{"compound": "c-boron nitride", "system": "C_N-Si_B, charge +1, spin 1/2, about C3v symmetry, nucleus: B with 3 N at 1.56 to 1.58 Å and 1 C at 1.57 Å, 1.57 Å from the atom with the most spin, mean of 3 alike", "method": "DD-PBE0 on HSE06 geometries", "remark": "probably depends on the cell's size", "isotropic ¹¹B hyperfine coupling a [MHz]": -11.9, "axial ¹¹B hyperfine coupling b (A∥ = a + 2b) [MHz]": 2.02, "quadrupole coupling eQVzz/h of ¹¹B [MHz]": -1.00, "net spin on the atom (in its Voronoi cell) [electrons]": 0.008}
{"compound": "monoclinic HfO2(-111) ALD starting surface with 2.3 terminal hydroxyls and 2.3 bridging hydroxyls (OH) per nm²", "system": "reaction O-Ta(NtBu)(NEt2)2* + H2O → O-Ta(NtBu)(NEt2)(OH)* + HNEt2 (co-reactant's ligand exchange; following O-H* + Ta(NtBu)(NEt2)3 → O-Ta(NtBu)(NEt2)2* + HNEt2; the grafted Ta is bonded to two O of the surface), cell cross-section 1.31 nm² parallel to the surface", "method": "r2SCAN+rVV10", "H-N distance at the transition state (a bond that the reaction forms) [Å]": 1.35, "Ta-O distance at the transition state (a bond that the reaction forms) [Å]": 3.34, "O-H distance at the transition state (a bond that the reaction breaks) [Å]": 1.14, "Hf-N distance at the transition state (a bond that the reaction breaks) [Å]": 4.13, "Ta-N distance at the transition state (a bond that the reaction breaks) [Å]": 2.13, "lower bound on the transition state's imaginary frequency [cm-1]": 232}
{"compound": "clean InAs (110) facet", "system": "reaction Ga(C2H5)3(g) → Ga(C2H5)2* + C2H5* (dissociative adsorption; Ga(C2H5)2 goes to the As atom and C2H5 to the In atom) at two bonded surface atoms (bare In and bare As), cell cross-section 1.57 nm² parallel to the surface", "method": "HSE06-D3(BJ)//r2SCAN+rVV10", "remark": "r2SCAN+rVV10 missed its lab check on barriers; a higher saddle may lie on the way; a lower path may exist", "activation barrier (from the adsorbed state) [eV]": 0.52, "transition-state energy (relative to the separated reactants) [eV]": -1.02, "reverse barrier [eV]": 0.62, "overall barrier (largest rise from any state to a later one) [eV]": 0.52}
{"compound": "NiF2(110) slab", "system": "reaction Ni* + 2 F* + HNMe2(g) → Ni vacancy + NiF(NMe2)(g) + HF(g) at a top Ni atom (originally bonded to 5 F), simulation cell with a 1.20 nm² cross-section parallel to the surface", "method": "r2SCAN+rVV10", "remark": "this method missed its lab check on which materials etch", "overall reaction energy per atom removed [eV]": 5.77}
{"compound": "titanium silicon carbide (Ti3SiC2)", "space_group": "P63/mmc, No. 194", "system": "Be_i", "method": "optB86b-vdW on r2SCAN geometries", "remark": "not checked against measurements", "solution energy (against bulk Be) [eV]": 0.43}
{"compound": "reaction 1/2 [CoCl2]2(g) + 5 SiH3Cl(g) → CoSi2(s) + 1/2 SiCl4(g) + 5/2 SiCl2(g) + 15/2 H2(g)", "method": "RPBE//rev-vdW-DF2", "remark": "this method missed its lab check, putting depositions too far uphill", "electronic reaction energy [eV]": 0.17, "reaction free energy with each gas at 1 bar (200 °C) [eV]": -2.64, "reaction free energy with each gas at 1 bar (300 °C) [eV]": -3.15, "reaction free energy with each gas at 1 bar (400 °C) [eV]": -3.67}
{"compound": "F adatom on Rh(111) precovered with 9.9 F atoms per nm²", "system": "1.01 nm² of surface per periodic cell", "method": "optB88-vdW//rev-vdW-DF2", "remark": "the same calculation in rev-vdW-DF2 missed its lab check on clean surfaces", "adsorption energy (negative if bound) [eV]": -3.01, "change in adsorption energy from the clean surface (positive if weaker) [eV]": 0.73}
{"compound": "amorphous oxide with a metal composition of In:Ga:Zn = 1:3:6", "system": "Zn atom (bonded to 4 O; 2.71 Å from the defect) at an O vacancy holding one H (charge +1; as H on metal; the missing O was bonded to 1 Ga and 3 Zn; nearest metals Zn at 1.7 Å, Zn at 2.1 Å, Ga at 2.7 Å, Zn at 2.7 Å and Ga at 3.5 Å)", "method": "DFT (r2SCAN)", "remark": "not checked against measurements; a learned potential made the glass; without the cell's charged background, about 0.2 eV higher per unit of positive charge; with the core hole its sign may differ", "initial-state Zn 1s binding-energy shift (relative to its element's mean in the defect-free film) [eV]": 0.41, "initial-state Zn 1s binding-energy shift (relative to the same atom without the defect) [eV]": 0.16}
{"compound": "a-Ga2O3", "system": "Ga atom (bonded to 5 O; 3.51 Å from the defect) at interstitial H (charge +1; as a hydroxyl; nearest metals Ga at 2.4 Å, Ga at 2.5 Å, Ga at 2.5 Å, Ga at 2.6 Å and Ga at 3.0 Å)", "method": "HSE06 on r2SCAN geometries", "remark": "such values missed their lab check; a learned potential made the glass", "quadrupole coupling C_Q of ⁷¹Ga [MHz]": -22.9}
{"compound": "β-Si3N4(0001) with surface group densities of 6.0 nm⁻² for OH and 6.0 nm⁻² for NH", "system": "etch step (*N)2Si(OH)2 + H2O(g) → (*N)Si(OH)3 + *NH (H2O breaking the Si-N back bond; once the site has reacted with 1 H2O; the site also has a dative bond to *NH2), computational cell spanning 1.50 nm² in the surface plane", "method": "r2SCAN+rVV10", "remark": "the surface is metastable, as it has a lower form", "change in the cell's outward dipole (at the transition state, from the surface before the step) [e Å]": 0.20}
{"compound": "H interstitial close to the Ge(001)/HfO2 interface", "system": "0.5 Å into the Ge from interface 2, the lower (001) face of Ge against HfO2, bonded to 1 O at charge +1, bonded to 1 O at charge -1", "method": "DFT (r2SCAN)", "remark": "one site in one model; one charge is only metastable; the H stays a proton, with its electrons on the stack's own atoms; its depth differs with its charge; the same calculation in HSE06 missed its lab check", "transition level above valence band of Ge (+1/-1) [eV]": 0.56, "transition level above valence band of Ge (0/-1) [eV]": -1.69}
{"compound": "O vacancy near the nitrided SiO2/4H-SiC interface (polar faces)", "system": "5.6 Å into the amorphous SiO2 from interface 1, the Si face, (0001), of 4H-SiC against nitrided SiO2, total charge +1, reaction: Si-H-Si → Si-Si + H on a nearby anion", "method": "HISS + transition-state theory with a kT/h prefactor", "remark": "one path at one site in one model; not checked against measurements", "log10 of the zero-point-corrected forward rate per second (at 125 °C)": -21.6, "log10 of the zero-point-corrected forward rate per second (at 400 °C)": -7.2, "log10 of the zero-point-corrected reverse rate per second (at 125 °C)": -13.2, "log10 of the zero-point-corrected reverse rate per second (at 400 °C)": -2.3}
{"compound": "bare TiN(100) surface with no adsorbates", "system": "band of the Mo-O stretch of O bonded to Mo and Ti (the higher in wavenumber of 2 such; one mode per cell) at the reacting site after the step MoO2Cl2 → MoO2Cl* + Cl*, cell covering 1.2 square nanometres", "method": "rev-vdW-DF2", "remark": "such values missed their lab check in r2SCAN+rVV10; the product may have lower forms", "harmonic wavenumber [cm-1]": 784}
{"compound": "ligand dissociation step (cyclo[C(CHCH3)CHCHCHCH])Ir(CHD)(ad) → cyclo[C(CHCH3)CHCHCHCH](ad) + Ir(CHD)(ad) on the (211) facet of Ir", "system": "chd: 1,3-cyclohexadiene", "method": "harmonic transition-state theory on r2SCAN+rVV10//rev-vdW-DF2", "remark": "the same calculation in rev-vdW-DF2 missed its lab check on barriers; an adsorbate's ring lies on the surface, and has nearly left its metal; an earlier saddle may be higher; no saddle, and the path may rise further", "log10 of the forward rate constant in s⁻¹ (200 °C)": 11.6, "log10 of the forward rate constant in s⁻¹ (300 °C)": 11.8, "log10 of the forward rate constant in s⁻¹ (400 °C)": 11.9}
{"compound": "one-electron reduction of [WOF3(H2O)2] to [WF3(OH)(H2O)2] in water with uptake of one H⁺", "method": "r2SCAN-D4/SMD//B3LYP-D4 with no outer waters", "remark": "the same calculation in ωB97M-V/SMD missed its lab check; the method's mean absolute error on like measurements is 0.26 V", "standard reduction potential vs SHE [V]": -1.03}
{"compound": "the reaction Hf(HI)(NH)I2* → Hf(NH)I2* + HI* on Hf/N-terminated HfN(100)", "method": "rev-vdW-DF2", "remark": "freeing the products takes more than this barrier; a reactant or product has no intact minimum", "Hf-I distance in the transition state (breaking bond) [Å]": 3.36, "magnitude of the transition state's imaginary frequency (rigid slab) [cm-1]": 42, "net Bader charge on the adsorbate in the transition state [e]": -1.07, "zero-point correction to the forward barrier [eV]": -0.01}
{"compound": "3C-silicon carbide", "space_group": "F-43m, No. 216", "system": "Cr_C, charge state +2, 2 unpaired electrons, off-site Cr resembling a vacancy-interstitial pair", "method": "DFT-PBEsol", "remark": "from a small supercell, whose images affect the defect strongly", "distance from Cr to C (the 2 nearest C among the neighbors of Cr and of its starting site) [Å]": 1.97, "distance from Cr to C (the 3rd nearest C among the neighbors of Cr and of its starting site) [Å]": 2.01, "distance from Cr to Si (the 2 nearest Si among the neighbors of Cr and of its starting site) [Å]": 2.25, "distance from Cr to Si (the 3rd nearest Si among the neighbors of Cr and of its starting site) [Å]": 2.25, "distance from Cr to Si (the 4th nearest Si among the neighbors of Cr and of its starting site) [Å]": 2.41, "distance from Cr to Si (the 5th to 6th nearest Si among the neighbors of Cr and of its starting site) [Å]": 2.42}
{"compound": "Mg substituting for Hf near the a-HfO2/a-InGaZn4O7 interface", "system": "at a depth of 0.7 Å in amorphous HfO2 from interface 1, 5-fold coordinated by O", "method": "TASK", "remark": "one site in one model; involves a charge at which the stack's own anions bond to each other; not converged with the cell's size; the same calculation in HSE06 missed its lab check", "transition level above valence band of amorphous InGaZn4O7 (+2/0) [eV]": 0.33, "transition level above valence band of amorphous InGaZn4O7 (0/-2) [eV]": 0.68}
{"compound": "an O vacancy with added N near the interface of orthorhombic Hf0.5Zr0.5O2(100) on amorphous Al2O3", "system": "0.0 Å into the amorphous Al2O3 from interface 1", "method": "hybrid DFT (HSE06)", "remark": "one site in one model; this method missed its lab check", "transition level above valence band of orthorhombic Hf0.5Zr0.5O2 (+2/+1) [eV]": 1.87, "transition level above valence band of orthorhombic Hf0.5Zr0.5O2 (+1/0) [eV]": 2.40, "transition level above valence band of orthorhombic Hf0.5Zr0.5O2 (0/-1) [eV]": 2.45}
{"compound": "H-terminated Si(110) (apart from the reaction site)", "system": "band of the Si-Cl stretch of Cl bonded to Si (mixed with the motion of the slab's own bonds; one mode per cell) at the reacting site after the step GaCl3(g) → GaCl2* + Cl* (at two bonded surface atoms (bare Si and bare Si)), cell covering 1.3 square nanometres", "method": "DFT-PBEsol", "remark": "not checked against measurements; the product may have lower forms", "infrared intensity (per cell, field normal to the surface) [km/mol]": 7.5}
{"compound": "adsorbate-free Ge(100) reconstructed p(2×2) with buckled dimers", "system": "reaction WF5* → WF4* + F* (further dissociation; following WF6 → WF5* + F*; the grafted W is bonded to one Ge of the surface), cell cross-section 1.28 nm² parallel to the surface", "method": "r2SCAN+rVV10", "F-Ge distance at the transition state (a bond that the reaction forms) [Å]": 1.85, "W-F distance at the transition state (a bond that the reaction breaks) [Å]": 2.60, "lower bound on the transition state's imaginary frequency [cm-1]": 101}
{"compound": "reaction MoCp(CO)(NO)* → MoCp(CO)* + NO* on Mo(111)", "method": "harmonic transition-state theory on RPBE//rev-vdW-DF2", "remark": "an adsorbate's ring lies on the surface, and has nearly left its metal; the saddle has no imaginary mode on a rigid slab", "log10 of the backward rate constant in s⁻¹ (300 °C, per site at unit coverages)": 8.8}
{"compound": "ordered Hf0.5Zr0.5O2", "space_group": "Pc, No. 7", "system": "Ti_Hf-Y_Hf, polar orthorhombic phase, Hf and Zr in alternate (001) planes, charge 0, spin 1/2, about C1 symmetry, nucleus: Zr with 7 O at 2.03 to 2.25 Å, 3.18 Å from the atom with the most spin", "method": "hybrid DFT (HSE06)", "remark": "hardly checked against measurements for such a metal; a lower, rearranged state exists; the isotropic part is numerically unsure by about 3 MHz; the isotropic part lacks core polarization", "principal ⁹¹Zr hyperfine value (smallest in size) [MHz]": 2.48, "principal ⁹¹Zr hyperfine value (middle in size) [MHz]": 3.26, "principal ⁹¹Zr hyperfine value (largest in size) [MHz]": 3.54}
{"compound": "amorphous indium zinc oxide with an atomic In:Zn ratio of 5:1", "system": "hydroxyl's O at interstitial H (charge +1)", "method": "HSE06 on r2SCAN geometries", "remark": "such values missed their lab check; a learned potential made the glass; some sites include a lasting rearrangement of the glass", "size of the quadrupole coupling C_Q of ¹⁷O (mean over 28 sites) [MHz]": 4.96, "size of the quadrupole coupling C_Q of ¹⁷O (lowest of 28 sites) [MHz]": 2.82, "size of the quadrupole coupling C_Q of ¹⁷O (highest of 28 sites) [MHz]": 6.73, "scatter (1σ) of the size of the quadrupole coupling C_Q of ¹⁷O (over 28 sites) [MHz]": 1.01, "size of the quadrupole coupling C_Q of ¹⁷O (mean over the 6 sites where it's bonded to 2 In and 1 Zn) [MHz]": 5.00, "size of the quadrupole coupling C_Q of ¹⁷O (mean over the 17 sites where it's bonded to 3 In) [MHz]": 4.85}